D022 VPt3 (I4/mmm), (112) surface, slab: large by BEEF-vdW, on RPBE's structures => energy of adsorption E_ad of carbon at the BEEF-vdW level 2.23 eV, energy of adsorption E_ad of oxygen at the BEEF-vdW level -0.73 eV, E_ads(C) − E_ads(O) (BEEF-vdW) 2.96 eV
Ni6Ag3Cd2In13 (P-3m1), (0001) surface by BEEF-vdW, on RPBE's structures (remark: relaxed again to a volume 8% larger than its try's) => energy of adsorption E_ad of carbon at the BEEF-vdW level 4.50 eV, BEEF-vdW-computed energy of adsorption for CH3 1.29 eV, ΔΔE_ads(C − CH3) from DFT with BEEF-vdW 3.21 eV
Ta2Ni3Pd3 (P21/m), (001) surface, slab: large by BEEF-vdW, on RPBE's structures => energy of adsorption E_ad of carbon at the BEEF-vdW level 3.10 eV, energy of adsorption E_ad of oxygen at the BEEF-vdW level -1.13 eV, E_ads(C) − E_ads(O) (BEEF-vdW) 4.22 eV
Pt19Ag6Au5B4 (#6), (001) surface, slab: large by BEEF-vdW, on RPBE's structures => energy of adsorption E_ad of carbon at the BEEF-vdW level 3.69 eV, BEEF-vdW-computed energy of adsorption for CH3 0.56 eV, ΔΔE_ads(C − CH3) from DFT with BEEF-vdW 3.13 eV
ThCu4Ag (#216), (311) surface by BEEF-vdW, on RPBE's structures => energy of adsorption E_ad of carbon at the BEEF-vdW level 2.31 eV
TaNi2Pd (#139), (112) surface, slab: large by BEEF-vdW, on RPBE's structures => energy of adsorption E_ad of carbon at the BEEF-vdW level 1.94 eV, energy of adsorption E_ad of oxygen at the BEEF-vdW level -1.35 eV, E_ads(C) − E_ads(O) (BEEF-vdW) 3.28 eV